Relaxed structures from a DFT study of the reaction CH3* + H* → CH4(g) (recombinative desorption) at two bonded surface atoms (In-CH3 and P-H) on otherwise clean InP(110)

They can include metastable forms and reference structures, such as a clean host or a free molecule. Learned potentials proposed many of the starting structures, and made any amorphous part.

A slab (CH16In30P30), relaxed in r2SCAN+rVV10 with the first 24 atoms held:
77
Lattice="12.4857 0 0 0 11.7716 0 0 0 27.5" pbc="T T F"
H 0 1.01 6
H 4.162 1.01 6
H 8.324 1.01 6
H 0 6.896 6
H 4.162 6.896 6
H 8.324 6.896 6
H 2.081 3.589 6.261
H 6.243 3.589 6.261
H 10.405 3.589 6.261
H 2.081 9.475 6.261
H 6.243 9.475 6.261
H 10.405 9.475 6.261
In 0 0 7.429
In 4.162 0 7.429
In 8.324 0 7.429
P 2.081 4.414 7.429
P 6.243 4.414 7.429
P 10.405 4.414 7.429
In 0 5.886 7.429
In 4.162 5.886 7.429
In 8.324 5.886 7.429
P 2.081 10.3 7.429
P 6.243 10.3 7.429
P 10.405 10.3 7.429
P -0.001 1.387 9.536
P 4.163 1.385 9.536
P 8.322 1.394 9.528
In 2.083 2.857 9.463
In 6.24 2.867 9.479
In 10.404 2.865 9.48
P 0 7.287 9.524
P 4.163 7.264 9.546
P 8.322 7.274 9.536
In 2.094 8.75 9.481
In 6.237 8.746 9.476
In 10.398 8.752 9.476
P 2.085 4.326 11.551
P 6.244 4.306 11.588
P 10.402 4.307 11.596
In 4.179 5.799 11.625
In 8.318 5.793 11.592
In 12.477 5.791 11.56
P 2.085 10.179 11.605
P 6.25 10.182 11.591
P 10.392 10.196 11.585
In 0.001 11.659 11.577
In 4.169 11.661 11.58
In 8.315 11.686 11.579
In 2.098 2.825 13.615
P -0.001 7.313 13.626
P 4.18 1.384 13.668
P 8.291 1.413 13.654
P 12.482 1.39 13.661
In 10.39 2.851 13.732
P 4.176 7.21 13.726
P 8.315 7.258 13.692
In 6.214 8.731 13.734
In 10.379 8.758 13.729
In 6.214 2.935 13.771
In 2.141 8.73 13.758
In 12.316 5.462 15.285
In 4.168 11.259 15.327
In 8.317 11.287 15.3
In 12.483 11.253 15.303
In 8.292 5.36 15.366
P 2.131 4.453 15.604
In 4.388 5.86 15.92
P 6.242 4.116 16.006
P 10.383 4.105 15.993
P 2.077 10.034 15.974
P 6.253 10.026 15.959
P 10.394 10.034 15.954
H 1.921 3.553 16.68
C 4.118 7.027 17.723
H 3.205 7.618 17.652
H 4.967 7.698 17.85
H 4.058 6.351 18.576
